According to r2SCAN+rVV10, a V$_{In}^{0}$ center in In$_{4}$SbTe$_{3}$ [I4/mmm] (μ_In at the In-rich limit) has a defect formation energy of 0.49 eV.
At the DFT (r2SCAN) level, a V$_{C}^{0}$ center in Nb$_{3}$ZrC$_{4}$ [R$\bar{3}$m] (μ_C at the C-rich limit) shows a defect formation energy of 0.02 eV.
According to r2SCAN+rVV10, a V$_{Mg}^{0}$ center in AlMg$_{2}$AgTe$_{4}$ [I$\bar{4}$2m] (μ_Mg at the Mg-rich limit) has a defect formation energy of 3.90 eV.
According to DFT (r2SCAN), a V$_{Fe}^{0}$ center in Al$_{3}$Fe$_{2}$ [I4/mmm] (μ_Fe at the Fe-rich limit) has a defect formation energy of 0.73 eV.
According to r2SCAN+rVV10, a V$_{Se}^{0}$ center in InCd$_{2}$AgSe$_{4}$ [I$\bar{4}$2m] (μ_Se at the Se-rich limit) has a defect formation energy of 2.50 eV.
At the DFT (r2SCAN) level, a V$_{Ca}^{0}$ center in Cd$_{2}$PtCa [Cmcm] (μ_Ca at the Ca-rich limit) shows a defect formation energy of 2.74 eV.
According to DFT (r2SCAN), a neutral W vacancy in WRu2 [I41/amd] (W-rich) has a defect formation energy of 2.95 eV.
According to DFT (r2SCAN), a neutral Zn vacancy in NaZnAs [P4/nmm] (Zn-rich) has a defect formation energy of 1.20 eV.
At the DFT (r2SCAN) level, a V$_{O}^{0}$ center in In$_{2}$TeO$_{6}$ [P321] (μ_O at the O-rich limit) shows a defect formation energy of 3.19 eV.
At the DFT (r2SCAN) level, a V$_{Cu}^{0}$ center in CuAgS [Cmcm] (μ_Cu at the Cu-rich limit) shows a defect formation energy of -0.12 eV.
According to DFT (r2SCAN), a V$_{O}^{0}$ center in trirutile Ta$_{2}$NiO$_{6}$ (μ_O at the O-rich limit) has a defect formation energy of 6.08 eV.
According to r2SCAN+rVV10, a V$_{Ag}^{0}$ center in AgY$_{5}$Te$_{4}$ [I4/m] (μ_Ag at the Ag-rich limit) has a defect formation energy of 1.30 eV.
According to DFT (r2SCAN), a v$_{O}^{0}$ center in V$_{2}$SnO$_{7}$ [Pa$\bar{3}$] (μ_O at the O-rich limit) has a defect formation energy of 4.22 eV.
At the DFT (r2SCAN) level, a V$_{La}^{0}$ center in InAuLa [P$\bar{6}$2m] (μ_La at the La-rich limit) shows a defect formation energy of 3.07 eV.
At the DFT (r2SCAN) level, a V$_{Pd}^{0}$ center in CuPdLaSi$_{2}$ [I$\bar{4}$m2] (μ_Pd at the Pd-rich limit) shows a defect formation energy of 2.16 eV.
According to DFT (r2SCAN), a neutral O vacancy in Sr3LaNb3O12 [R3] (O-rich) has a defect formation energy of 6.07 eV.
At the DFT (r2SCAN) level, a V$_{N}^{0}$ center in Zr$_{3}$HfN$_{2}$ [P$\bar{3}$m1] (μ_N at the N-rich limit) shows a defect formation energy of 4.07 eV.
According to r2SCAN+U, a neutral O-site vacancy in BaNd₂NiO₅ [Immm] (O-rich) has a defect formation energy of 5.07 eV.
According to r2SCAN+rVV10, a V$_{Ru}^{0}$ center in AuRuSb$_{6}$ [C2/m] (μ_Ru at the Ru-rich limit) has a defect formation energy of 1.90 eV.
At the DFT (r2SCAN) level, a V$_{Ge}^{0}$ center in MnGe$_{2}$Se$_{4}$ [Cc] (μ_Ge at the Ge-rich limit) shows a defect formation energy of 1.63 eV.
According to DFT (r2SCAN), a V$_{N}^{0}$ center in K$_{3}$BN$_{2}$ [P2$_{1}$/c] (μ_N at the N-rich limit) has a defect formation energy of 3.06 eV.
At the DFT (r2SCAN) level, a V$_{Cu}^{0}$ center in Cu$_{2}$SiTeS$_{2}$ [Imm2] (μ_Cu at the Cu-rich limit) shows a defect formation energy of 0.15 eV.
According to DFT (r2SCAN), a V$_{Al}^{0}$ center in Al$_{3}$FeZn$_{2}$O$_{8}$ [R$\bar{3}$m] (μ_Al at the Al-rich limit) has a defect formation energy of 9.20 eV.
At the DFT (r2SCAN) level, a neutral Bi vacancy in KSrCeBiO6 [P-1] (Bi-rich) shows a defect formation energy of 8.05 eV.